Calculated properties

Compound	Symmetry	System	Method	Remark	Result
pristine copper (111) substrate	-	O atom (bonded to H and C, and to Cu of the surface) of intact adsorbed ethylene glycol, areal coverage of 1.14 per square nanometer	RPBE ΔSCF on r²SCAN+rVV10 geometries	not checked against measurements	core-level O 1s binding-energy shift (relative to O bonded to H and C in gaseous glycol, 1.42 Å from its heavy neighbour, after adding the adsorbate-free surface's work function) -1.12 eV
zinc(II) oxide	-	O-site F (F_O), 1×10²⁰ cm⁻³ of defects in the +1 charge state, neglecting phonon-carrier scattering	PBEsol (partly with r²SCAN force constants) + T-matrix and Boltzmann transport	the same calculation in r2SCAN missed its lab check on dopants that give free carriers; the defect's scattering is probably a little low	mean phonon-defect scattering rate at 1.5 THz (force-constant perturbation only) 0.63 ns⁻¹; mean phonon-defect scattering rate at 2 THz (force-constant perturbation only) 3.8 ns⁻¹; mean phonon-defect scattering rate at 3 THz (force-constant perturbation only) 31 ns⁻¹; mean phonon-defect scattering rate at 4 THz (force-constant perturbation only) 23 ns⁻¹
amorphous InGaZnO4 (cooled at 270 K/ps)	-	O atom (bonded to 1 In, 2 Ga and 1 Zn; 2.68 Å from the defect) at an O vacancy holding two H (charge +2; as one H on metal and a hydroxyl; the missing O was bonded to 2 In and 2 Zn; nearest metals Zn at 1.7 Å, Zn at 1.9 Å, In at 2.9 Å, In at 3.4 Å and Ga at 3.5 Å)	r2SCAN	not checked against measurements; a learned potential made the glass; includes a lasting rearrangement of the glass; without the cell's charged background, about 0.2 eV higher per unit of positive charge; with the core hole its sign may differ	initial-state O 1s core-level binding energy shift relative to the O average in the defect-free film 0.16 eV; initial-state contribution to the O 1s binding energy shift, referenced to the same atom with no defect present 0.07 eV
a-SiO2 (4.1 OH/nm²)	-	reaction O-H* + GaCl3 → O-GaCl2* + HCl, surface cell area 1.45 nm², p = 10 Pa	transition-state theory on rev-vdW-DF2//r²SCAN+rVV10	this method missed its lab check on sticking probabilities; one patch of a glass that a learned potential made; the reference surface relaxed to a lower form; the slab has a lower form	log10 of the backward rate constant (s⁻¹) at 250 °C 12.4; base-10 logarithm of the reactive sticking coefficient, 250 °C -1.5
pristine (110) facet of W	-	ordered monolayer of the sulfonic acid C12H26O3S (R-SO3H → RSO3* + ½ H2, R = dodecyl), molecular coverage 4.72 nm⁻², 1 per periodic cell	BEEF-vdW on rev-vdW-DF2 geometries	not checked against measurements	SAM formation energy per molecule vs the unfunctionalized surface and gas-phase precursor (negative if exothermic) -2.83 eV; substrate work function before coating 5.07 eV
HfF4 (100)	-	reaction Hf* + 4 F* + 2 CO(g) → Hf vacancy + HfF4(CO)2(g) at a top Hf atom (originally bonded to 6 F), surface area of 1.52 nm² per cell	rev-vdW-DF2//r²SCAN+rVV10	not checked against measurements	overall reaction energy, normalized per atom removed 2.19 eV
amorphous HfO2 with 6.7 OH per nm²	-	reaction [C4H10N]* + HfCl4 → Cl* + [C4H10N]HfCl3 at a full inhibitor layer of butylamine (bound by BuNH2 + OH* → C4H10N* + H2O; 4.2 per nm²), less one molecule per cell,, 1.19 nm² cell, gas at 10 Pa	transition-state theory on rev-vdW-DF2//r²SCAN+rVV10	not checked against measurements; from a constrained structure, not a true saddle; one patch of a glass that a learned potential made; the constraint may raise the top; the products lie above the transition state; with estimated vibrations	log10 k_fwd (k_fwd in s⁻¹, adsorbed reactant) at 250 °C 3.6
Cr-substituted polar orthorhombic Hf0.5Zr0.5O2 with Cr on 12.5% of cation sites and 3.12% of the O sites vacant to compensate it	-	zero stress, single Hf14Zr14Cr4O62 SQS, single domain, axis 1 ∥ long axis, axis 3 ∥ P (fluorite reference)	r²SCAN+rVV10	-	clamped-ion e33 0.59 C/m2; ion-relaxation contribution to e33 -2.73 C/m2; C33 at fixed internal atomic coordinates 432 GPa
diamond-cubic Ge	Fd-3m	Ar migration by the interstitial mechanism, path: the lowest for long-range travel, charge 0	HSE06	the same calculation in r2SCAN missed its lab check	migration volume ΔV_m = ∂E_m/∂P 3.0 Å3; ∂E_m/∂ε_biax in the (001) plane, tensile strain positive -17 meV/%; lower limit over orientations of the slope of hopping barrier versus tensile strain, uniaxial loading along [110] -75 meV/%; max. dE_m/dε over orientations (uniaxial stress ∥ [110], tensile ε > 0) 58 meV/%
TaBe12	I4/mmm	r2SCAN structure	PBEsol + Boltzmann transport with a constant relaxation time	the same calculation in r2SCAN missed its lab check on Hall coefficients for a constant mean free path	ordinary R_H (B ∥ a, B → 0, 295 K) 3.63 ×10⁻¹⁰ m³/C; R_H (ordinary, B → 0, B ∥ c, T = 295 K, negative if electron-like) 6.66 ×10⁻¹⁰ m³/C; orientationally averaged weak-field ordinary Hall coefficient at 295 K 4.64 ×10⁻¹⁰ m³/C
AlN (wurtzite), B content 25% of all cation sites, adjacent basal planes filled in turn by B	-	Al36B12N48 periodic cell, no epitaxial constraint, relaxed lattice	HSE06 on r²SCAN+rVV10 geometries	this method missed its lab check	computed energy gap (counting any defect levels) 4.74 eV
the gas-phase reaction AlF3 → AlF2 + F	-	-	CCSD(T)//PBE0-D3(BJ)	not checked against measurements	bond strength as the dissociation enthalpy at T = 298 K 647.5 kJ mol⁻¹
clean TiN(100) surface	-	surface Ti atom (bonded to 5 N, and to Cl of the adsorbate; 0.1 Å above the adsorbate-free surface's top heavy atom) beside adsorbed atomic Cl, areal coverage of 0.86 per square nanometer	r²SCAN ΔSCF on r²SCAN+rVV10 geometries	its lab check passed, but had no case like this	Ti 2p3/2 binding energy shift relative to the substrate peak 0.53 eV; Ti 2p3/2 XPS shift due to initial-state effects, measured from the substrate's own peak 0.63 eV; final-state component of the Ti 2p3/2 CLS (referenced to the substrate line) -0.10 eV
gas-phase dissociative ionization e⁻ + Mo(NtBu)Me → MoMe + NtBu⁺ (rearranged) + 2 e⁻	-	-	ωB97M-V//ωB97X-D3(BJ)	not checked against measurements	minimum energy thermochemically required for the reaction at 0 K 10.12 eV
cubic cobalt monosilicide	P2_13	Si-site Ni (Ni_Si)	RPBE + defect scattering theory	not checked against measurements; only the initial slope, as a whole at.% may add far less; may not be converged with the cell's size; it's magnetic in only some functionals	residual resistivity per atomic percent in the dilute limit 402 μΩ cm per at.%
clean (110) surface of molybdenum	-	reaction Ru(tmm)(CO)3 → Ru(tmm)(CO)2* + CO* (Ru(tmm)(CO)3 = tricarbonyl(trimethylenemethane)ruthenium), A = 1.12 nm² per cell	optB88-vdW//r²SCAN+rVV10	r2SCAN+rVV10 missed its lab check on barriers; a lower path may exist; the adsorbed molecule has a nearly broken bond	activation barrier relative to the adsorbed state 0.37 eV
4H-SiC with a nitrided SiO2 dielectric on its polar faces	-	Si atom (bonded to 2 O at 1.60 to 1.63 Å, 1 N at 1.74 Å and 1 Si at 2.43 Å; 1.5 Å from the defect's centre; 1.8 Å into the amorphous SiO2 from the interface at the Si face (0001) of 4H-SiC) at an O vacancy (charge 0; 2.0 Å into the amorphous SiO2 from the interface at the Si face (0001) of 4H-SiC) in a stack	HSE06	one small model of the interface	silicon partial atomic charge (IAO scheme, ground state) 1.31 e
Nd-doped wurtzite GaN with Nd on 8.33% of cation sites	-	fully relaxed, single Ga44Nd4N48 SQS, single domain	LDA	not checked against measurements	e33 1.04 C/m2; e31 -0.52 C/m2; e15 -0.35 C/m2; thin-film piezoelectric stress constant e31,f (clamped) -0.85 C/m2
the gas-phase reaction Cr(CO)6 → Cr(CO)5 + CO	-	-	PBE0-D3(BJ)	this method missed its lab check	bond strength as the dissociation enthalpy at T = 298 K 184.5 kJ mol⁻¹; ΔS of reaction at T = 298 K and p = 1 bar 173 J/(mol K)
Ba-substituted polar orthorhombic Hf0.5Zr0.5O2 with Ba on 3.12% of cation sites and 1.56% of the O sites vacant to compensate it	-	zero stress, single Zr16Hf15BaO63 SQS, single domain, axis 1 ∥ long axis, axis 3 ∥ P (fluorite reference)	r2SCAN	not checked against measurements	elastic tensor component C11 348 GPa; elastic tensor component C22 364 GPa; elastic tensor component C33 369 GPa; elastic tensor component C23 119 GPa; elastic tensor component C13 101 GPa; elastic tensor component C12 129 GPa
cubic boron nitride	F-43m	B-site Mg (Mg_B), 1×10²⁰ cm⁻³ of defects in the -1 charge state, neglecting phonon-carrier scattering	PBEsol (partly with r²SCAN force constants) + T-matrix and Boltzmann transport	the same calculation in r2SCAN missed its lab check on dopants that give free carriers; the defect's scattering is probably a little low	mean phonon-defect scattering rate at 3 THz (force-constant perturbation only) 0.18 ns⁻¹; mean phonon-defect scattering rate at 4 THz (force-constant perturbation only) 0.61 ns⁻¹; mean phonon-defect scattering rate at 6 THz (force-constant perturbation only) 4.1 ns⁻¹; mean phonon-defect scattering rate at 8 THz (force-constant perturbation only) 23 ns⁻¹; mean phonon-defect scattering rate at 12 THz (force-constant perturbation only) 230 ns⁻¹; mean phonon-defect scattering rate at 16 THz (force-constant perturbation only) 120 ns⁻¹
aluminum nitride	-	Ge at an interstitial site (Ge_i), lowest-energy structure on the migration pathway	HSE06	a rival form or path lies close; not checked against measurements	relaxation volume in charge state 0 23.2 Å3
solid Hf(C8H13O3)2(OiPr)2 (C8H13O3 has SMILES CC([O-])=CC(=O)OC(C)(C)C)	-	molecular solid, space group: C2/c, formula units per primitive cell: 2	rev-vdW-DF2	this method missed its lab check on differences between like compounds	zero-point energy contribution to the sublimation enthalpy -3.1 kJ mol⁻¹
O_i defect in amorphous In-Ga-Zn oxide, cation ratio In:Ga:Zn = 1:1:2	-	Fermi level at the CBM, chemical potential set by ½O2, site forming a peroxide-type O–O dimer in the 0 charge state, one atom with bond lengths of 1.94 Å to Ga and 1.98 and 2.24 Å to Zn, the other 2.09 and 2.22 Å to Zn	r2SCAN	a learned potential made the glass; not checked against measurements, and a related check on crystals missed; one site in one model	defect formation energy, q = 0 0.68 eV; defect formation energy, q = -2 -1.18 eV